Calculated properties

crystal  system  theory  remark  result
gaseous RuO3  name: ruthenium trioxide  B2GP-PLYP-D3(BJ)//ωB97X-D3(BJ)  spin-contaminated  vertical ionisation energy (VIE) 11.15 eV
gaseous BMe2(NMe2)  name: (dimethylamino)dimethylborane  CCSD(T)//ωB97X-D3(BJ)  -  vertical ionisation energy (VIE) 9.13 eV
gaseous Ir(allyl)2  name: bis(allyl)iridium  CCSD(T)//ωB97X-D3(BJ)  not checked against measurements  vertical ionisation energy (VIE) 7.35 eV; first adiabatic ionization energy 6.68 eV; vertical electron affinity 1.22 eV; adiabatic electron affinity E<sub>ea</sub> 1.48 eV; vertical electron detachment energy of the anion 1.62 eV